Computed values

r²SCAN shifted to the HSE06 gap run on ordered Rb0.5K0.5C in Pnma finished: refractive index at long wavelengths = 1.65, electronic permittivity = 2.72, refractive index at 589 nm = 1.68, birefringence at long wavelengths = 0.170, birefringence at 589 nm = 0.190, Abbe number = 29
r²SCAN shifted to the HSE06 gap+SOC run on Fr2AgAlI6 in Fm-3m finished: refractive index at long wavelengths = 2.29, electronic permittivity = 5.24, refractive index at 589 nm = 2.29, onset of direct absorption at 1 per μm = 0.91 eV, calculated onset above band gap = 0.36 eV, onset of direct absorption at 10 per μm = 3.79 eV
r²SCAN+U shifted to the HSE06 gap run on CsMnMo2O8 in C2/m finished: refractive index at long wavelengths = 1.83, electronic permittivity = 3.36, refractive index at 589 nm = 1.88, birefringence at long wavelengths = 0.053, birefringence at 589 nm = 0.056, Abbe number = 27
r²SCAN+U shifted to the HSE06 gap run on Cu3CoF8 in P1 finished: refractive index at long wavelengths = 1.62, electronic permittivity = 2.63, refractive index at 589 nm = 1.69, birefringence at long wavelengths = 0.171, birefringence at 589 nm = 0.239, Abbe number = 8.9
r²SCAN shifted to the HSE06 gap run on K2TlPdF6 in C2/m finished: refractive index at long wavelengths = 1.79, electronic permittivity = 3.19, refractive index at 589 nm = 1.96, birefringence at long wavelengths = 0.046, birefringence at 589 nm = 0.124, onset of direct absorption at 1 per μm = 2.29 eV
r²SCAN shifted to the HSE06 gap run on LiCuVO4 in Imma finished: refractive index at long wavelengths = 2.11, electronic permittivity = 4.45, refractive index at 589 nm = 2.17, birefringence at long wavelengths = 0.164, birefringence at 589 nm = 0.186, Abbe number = 24
r²SCAN shifted to the HSE06 gap run on Na8As2S in C2/m finished: refractive index at long wavelengths = 2.51, electronic permittivity = 6.31, refractive index at 589 nm = 2.78, birefringence at long wavelengths = 0.080, birefringence at 589 nm = 0.273, onset of direct absorption at 1 per μm = 1.14 eV
r²SCAN+rVV10 shifted to the HSE06 gap run on C9H11BrN2O4 in P2_1 finished: refractive index at long wavelengths = 1.73, electronic permittivity = 3.00, refractive index at 589 nm = 1.78, birefringence at long wavelengths = 0.231, birefringence at 589 nm = 0.272, Abbe number = 21